[PBE+D3] Ba₄SrCdO₆ (space group Pmmm, #47): V/N = 19 A^3/atom
[rigid-ion Morse (force field)] MgScAlO₄ (space group R3m, #160): V/N = 11 A^3/atom